First-principles data

hexagonal Ca$_{7}$Pt$_{3}$ in P6$_{3}$mc, No. 186 by LDA -> bulk modulus 42 GPa
CsNaGeSi5As6 in P21/m by r2SCAN -> bulk modulus 28 GPa
tetragonal ordered Ga$_{0.25}$Al$_{0.75}$Sb$_{0.5}$As$_{0.5}$ in P$\bar{4}$m2, No. 115 by r2SCAN+rVV10 -> bulk modulus 66 GPa
W16Mo15Ru in Cm by r2SCAN -> bulk modulus 297 GPa
tetragonal BaSr$_{2}$La$_{3}$Te$_{6}$ in P$\bar{4}$m2, No. 115 by r2SCAN+rVV10 -> bulk modulus 47 GPa
trigonal MgGe$_{8}$Te$_{2}$ in P$\bar{3}$m1, No. 164 by r2SCAN+rVV10 -> bulk modulus 61 GPa
tetragonal Sc$_{10}$Pt$_{9}$ in I4/m, No. 87 by r2SCAN -> bulk modulus 135 GPa
Ca2BN2H in Pnma by r2SCAN -> bulk modulus 72 GPa
triclinic NiV$_{9}$O$_{15}$ in P$\bar{1}$, No. 2 by r2SCAN -> bulk modulus 230 GPa
rhombohedral Ca$_{3}$MgSnTe$_{5}$ in R$\bar{3}$m, No. 166 by r2SCAN+rVV10 -> bulk modulus 44 GPa
orthorhombic Zr$_{3}$NbN$_{4}$ in Cmmm, No. 65 by r2SCAN -> bulk modulus 275 GPa
orthorhombic AcTh$_{2}$Ru$_{3}$ in Pmmn, No. 59 by r2SCAN -> bulk modulus 87 GPa
hexagonal lanthanum pentanickel (LaNi$_{5}$) in P6/mmm, No. 191 by LDA -> bulk modulus 167 GPa; vs measured: bulk modulus 127 GPa (hexagonal)
CsThIr4Ge4 in P4/nmm by PBEsol -> bulk modulus 59 GPa
ZnSiTeO6 in P42nm by r2SCAN -> bulk modulus 225 GPa
trigonal PtAu$_{2}$ in P$\bar{3}$m1, No. 164 by r2SCAN+rVV10 -> bulk modulus 205 GPa
monoclinic Sc$_{6}$B$_{8}$NF in P2$_{1}$/m, No. 11 by r2SCAN -> bulk modulus 173 GPa
hexagonal TaIr$_{7}$ in P$\bar{6}$m2, No. 187 by r2SCAN -> bulk modulus 362 GPa
NaLi5Zn6V5SbO24 in P1 by PBEsol -> bulk modulus 59 GPa
triclinic Ni$_{3}$Al$_{9}$O$_{16}$ in P1, No. 1 by r2SCAN -> bulk modulus 204 GPa
orthorhombic strontium cerium oxide (SrCeO$_{3}$) in Pnma, No. 62 by PBEsol -> bulk modulus 122 GPa; vs measured: bulk modulus 110 GPa (GdFeO3-type perovskite, isothermal, from high-pressure compression)
Ti2Au2N in P-3m1 by r2SCAN -> bulk modulus 165 GPa
LaNi4B in P6/mmm by r2SCAN -> bulk modulus 155 GPa
hexagonal Ti$_{5}$SiSb$_{3}$ in P6$_{3}$/mcm, No. 193 by r2SCAN -> bulk modulus 125 GPa
CsSc4S6 in P21/m by r2SCAN -> bulk modulus 42 GPa
trigonal EuHgSn$_{2}$P$_{2}$ in P$\bar{3}$m1, No. 164 by r2SCAN+rVV10 -> bulk modulus 39 GPa
hexagonal Ca$_{2}$Al$_{2}$Ge$_{2}$Te in P6$_{3}$mc, No. 186 by r2SCAN -> bulk modulus 55 GPa
monoclinic VW$_{6}$MnZn$_{8}$Al$_{16}$ in P2/m, No. 10 by r2SCAN+rVV10 -> bulk modulus 153 GPa
orthorhombic Ba$_{3}$MgSn$_{3}$ in Pmmn, No. 59 by r2SCAN -> bulk modulus 30 GPa
M-type gadolinium orthotantalate in C2/c, No. 15 by r2SCAN -> bulk modulus 158 GPa
monoclinic CsAgTeS$_{3}$ in P2$_{1}$/c, No. 14 by r2SCAN+rVV10 -> bulk modulus 20 GPa
tetragonal Zr$_{32}$BC$_{24}$N$_{7}$ in P4/mmm, No. 123 by PBEsol -> bulk modulus 242 GPa